Calculated properties

1. amorphous InGaZnO4, O atom (of a hydroxyl; neighbours Ga at 1.84 Å (which has 5 O), Zn at 2.00 Å (5 O); H at 0.995 Å; 1.0 Å from the defect) at interstitial H (charge -1; as a hydroxyl; nearest metals Zn at 2.3 Å, Ga at 2.5 Å, Zn at 2.8 Å, Ga at 2.9 Å and Ga at 3.2 Å): r2SCAN ΔSCF (remark: a learned potential made the glass; it may ionize in a larger cell; metals trap two of the electrons, and in HSE06 such forms are almost never as stable as charge +1; includes a lasting rearrangement of the glass; without the cell's charged background, about 0.2 eV higher per unit of positive charge) O 1s core-level binding energy shift relative to the O average in the defect-free film 1.20 eV
2. amorphous Al2O3/amorphous InGa3Zn2O8 heterostructure, O atom (bonded to 1 H at 0.99 Å, 1 Ga at 1.96 Å, 1 Zn at 2.24 Å and 1 In at 2.47 Å; bonded to the added H; 4.0 Å into the amorphous InGa3Zn2O8 from the interface) at W on Ga's site with added H (charge +4; 2.8 Å into the amorphous InGa3Zn2O8 from the interface) in a stack: r2SCAN ΔSCF on HSE06 geometries (remark: atoms' shifts narrowly missed their lab check; one small model of the interface; includes a wider rearrangement of the stack; a lower structure may be missing) oxygen 1s binding energy minus its average over the interior of the amorphous InGa3Zn2O8 lacking the defect 1.78 eV
3. HfO2 on Si(001) with an interfacial SiO2 layer, O atom (bonded to 1 Si at 1.61 Å and 1 Hf at 1.89 Å with an angle of 133°; 1.8 Å into the amorphous HfO2 from the SiO2/HfO2 interface nearest the channel's lower face) in a stack: r2SCAN ΔSCF on HSE06 geometries (remark: atoms' shifts narrowly missed their lab check; one small model of the interface; includes this model's interface dipole) O 1s core-level shift relative to the mean binding energy inside the amorphous SiO2 on the channel's top face -0.73 eV
4. monoclinic gallium sesquioxide, substitutional sulfur on the oxygen site neighboring a vacant oxygen site, charge 0, on the O site with 3 Ga at 1.84 to 1.94 Å, atom: O with 3 Ga at 1.84 to 1.96 Å, 2.8 Å from the defect: HSE06 ΔSCF on r2SCAN geometries (remark: such values missed their lab check) O 1s binding energy shift with respect to the corresponding site in the pristine bulk 0.18 eV, O 1s BE shift referenced to the mean over O sites in the pristine host -0.05 eV